derived from diffusion Monte Carlo on cohesion (with LDA's fixed nodes) and from the RPA on formation and cohesion (on r2SCAN's orbitals) run on AlPO4 (aluminum orthophosphate) [P2_1, monoclinic] finished: shortfall of the RPA's cohesive energy = 0.31 eV per atom
derived from diffusion Monte Carlo on cohesion (with LDA's fixed nodes) and from the RPA on formation and cohesion (on r2SCAN's orbitals) run on BrIN2Sr4 [R-3m, rhombohedral] finished: shortfall of the RPA's cohesive energy = 0.16 eV per atom
derived from diffusion Monte Carlo on cohesion (with LDA's fixed nodes) and from the RPA on formation and cohesion (on r2SCAN's orbitals) run on Ba2C3MgO9 [P31c, trigonal] finished: shortfall of the RPA's cohesive energy = 0.31 eV per atom